Within PET-OMat-S+D3(BJ) (machine-learned potential), Na substituting for Cs in CsRb3H4 (space group Pm-3m) (1 in 4) is found to have a substitution energy of 0.2 eV.
Within r2SCAN, K on a lattice site in Rb (space group Im-3m, #229) (1 in 32) is found to have a substitution energy of 0.0 eV.
S substituting for Se (next to 2 Hg and 2 Zn) in MgZn2HgSe4 (space group Pmm2) (1 in 16) was studied in PBE+D3(BJ) (remark: doubtful: it includes the strain energy of another functional's geometry), where its substitution energy equals -0.3 eV.
Within r2SCAN, Sn substituting for Al (next to 1 As and 3 P) in Ga3Al2P3As2 (space group Cm) (1 in 6) is found to have a substitution energy of 2.4 eV.
Bi substituting for Co in cobalt nickel sulfide (CoNi2S4) (space group Fddd, #70) (1 in 4) was studied in r2SCAN, where its substitution energy equals 2.6 eV.
N substituting for C in TaSiC2 (space group P-4m2, #115) (1 in 16) was studied in MACE-MPA-0 (machine-learned potential), where its substitution energy equals -1.9 eV.
Cl substituting for O in cuprite Cu2O (1 in 8) was studied in PBE (remark: doubtful), where its substitution energy equals 2.6 eV.
Within PET-OMat-S+D3(BJ) (machine-learned potential), Sb substituting for S (site 1 of 2) in MoSeS (space group P-3m1, #164) (1 in 12) is found to have a substitution energy of 1.9 eV.
Within r²SCAN+D4, Te substituting for Se (next to 3 In) in indium gallium selenide (InGaSe2) (space group R3m, #160) (1 in 14) (remark: doubtful: it includes the strain energy of another functional's geometry) is found to have a substitution energy of 0.7 eV.
As substituting for Se in pyrite-type ZnSe2 (space group Pa-3) (1 in 16) was studied in PW91 (remark: doubtful: it includes the strain energy of another functional's geometry), where its substitution energy equals 0.9 eV.
Within PET-OMat-S (machine-learned potential), Sn substituting for Ge in WGeSi (space group P4/mmm) (1 in 8) is found to have a substitution energy of 1.2 eV.
Within SCAN, Al substituting for Si (site 2 of 2) in 4H-SiC (1 in 16) (remark: doubtful: it includes the strain energy of another functional's geometry) is found to have a substitution energy of 1.7 eV.
S substituting for P (site 1 of 2) in Ga3PSb2 (space group P3m1, #156) (1 in 6) was studied in r2SCAN (remark: doubtful: it includes the strain energy of another functional's geometry), where its substitution energy equals 0.0 eV.
Si substituting for Sb (site 1 of 2) in GaAl4As3Sb2 (space group Cm) (1 in 6) was studied in SCAN (remark: doubtful: it includes the strain energy of another functional's geometry), where its substitution energy equals 0.9 eV.
Within PBEsol, Pd substituting for Cu in copper silver gallium selenide (CuAgGa2Se4) (space group I-4, #82) (1 in 4) is found to have a substitution energy of 0.8 eV.
Hf substituting for Ta in M'-YTaO4 (space group P2/c, #13) (1 in 4) was studied in PBE (remark: doubtful: it includes the strain energy of another functional's geometry), where its substitution energy equals 1.1 eV.
Within PBEsol, Ga substituting for Li in LiAl (space group I41/amd) (under -0.75% of biaxial strain in the (001) plane, 1 in 16) is found to have a substitution energy of 0.7 eV.
Si substituting for Sb (site 2 of 5) in indium aluminum antimonide (InAl4Sb5) (space group Cm, #8) (1 in 15) was studied in SevenNet-0 (machine-learned potential), where its substitution energy equals 0.8 eV.
F substituting for O in body-centered tetragonal ZnO (1 in 16) was studied in SevenNet-l3i5 (machine-learned potential), where its substitution energy equals -0.3 eV.
F substituting for O in rutile IrO2 (1 in 16) was studied in SevenNet-l3i5 (machine-learned potential), where its substitution energy equals -0.3 eV.
Within PBE+D3(BJ), In substituting for Mo (site 3 of 4) in Mo4S7Se (space group P3m1, #156) (1 in 16) is found to have a substitution energy of 5.3 eV.
In substituting for Tl in antiperovskite Y3TlC (1 in 8) was studied in PBEsol, where its substitution energy equals -0.1 eV.
Cl substituting for B in YB2C2 (space group P4/mbm, #127) (1 in 16) was studied in PBEsol, where its substitution energy equals 5.4 eV.
S substituting for N in Ga2NAs (space group R3m, #160) (1 in 7) was studied in PBEsol, where its substitution energy equals -1.2 eV.
Sb substituting for Cu in copper zinc sulfide (CuZnS2) (space group P3m1, #156) (under +2% of biaxial strain in the (0001) plane, 1 in 9) was studied in PET-OMat-S (machine-learned potential), where its substitution energy equals -0.3 eV.
Within PET-OMat-S (machine-learned potential), Zn substituting for Co in half-Heusler MnCoTe (1 in 8) is found to have a substitution energy of 1.7 eV.
Within LDA, Ge substituting for As (site 1 of 4) in In5PAs4 (space group Cm, #8) (1 in 12) (remark: doubtful: it includes the strain energy of another functional's geometry) is found to have a substitution energy of 1.1 eV.
Hg substituting for Ag in Mg-Pd-Ag compound Mg2PdAg (space group Cmmm, #65) (under +1.2% of biaxial strain in the (110) plane, 1 in 8) was studied in PET-OMAD-S (machine-learned potential), where its substitution energy equals -0.2 eV.
Within PET-OMat-S+D3(BJ) (machine-learned potential), B substituting for Ge in GeC7 (space group P-43m) (1 in 8) is found to have a substitution energy of -4.2 eV.
Within PBEsol, vanadium substituting for Ti in barium titanium ruthenium oxide (Ba2TiRuO6) (space group Fm-3m, #225) (1 in 4) is found to have a substitution energy of 2.0 eV.
Within MACE-MPA-0+D3(BJ) (machine-learned potential), C substituting for N in cadmium zirconium nitride (CdZrN2) (space group R-3m, #166) (1 in 14) is found to have a substitution energy of 2.4 eV.
Within PBEsol, Se substituting for P in GaAl2PAs2 (space group Cm, #8) (1 in 6) (remark: doubtful) is found to have a substitution energy of 0.6 eV.